First-principles data

We ran PBE0-D3(BJ)//ωB97X-D3(BJ) on the dipolar dissociation (DD) channel e⁻ + GeS2 → S⁻ + [GeS]⁺ + e⁻ (gas phase) (remark: not checked against measurements) and found that its 0 K thermochemical threshold energy is 10.59 eV. When the GaCl(AsH3) + Cl⁻ channel of DEA to gaseous GaCl2(AsH3) is calculated with ωB97M-V//ωB97X-D3(BJ) (remark: not checked against measurements), the 0 K thermochemical threshold energy is -1.39 eV.